LAK on r2SCAN geometries run on thallium-doped Si3Ge (P-4m2) containing 3.8×10²⁰ cm⁻³ of substitutional Tl_Si (1.04% of that sublattice), ordered alloy, periodic array of neutral dopants, site beside 2 Si and 2 Ge, at the undoped r2SCAN lattice, site symmetry mm2, no spin-orbit coupling (remark: not checked against measurements; another form is close in energy, and other methods may prefer it; its carriers are neither clearly free nor bound; the valence band edge is ill-defined) finished: calculated mean energy of the impurity band in the gap (above the valence band edge) = 0.07 eV, calculated bottom of the impurity band in the gap (above the valence band edge) = -0.03 eV, calculated top of the impurity band in the gap (above the valence band edge) = 0.25 eV, filling of the impurity band in the gap = 62 %, share on Tl of the impurity band in the gap = 11 %, share on Tl's neighbors of the impurity band in the gap = 22 %